Computed values

Crystal, Space group, System, Method, Volume [Å³/atom]
PtPd₃Si₄, Pm, -, r2SCAN, 14.9
SrFeCO2, P4/mmm, -0.75% uniaxial strain along [001], PBE, 11.9